Zn and Sn co-doped wurtzite GaN (4.17% and 4.17% of cation sites, respectively), stress-free, one quasi-random Ga44Zn2Sn2N48 cell by DFT-r2SCAN (remark: not checked against measurements) -> v_L along c at constant D 7.96 km/s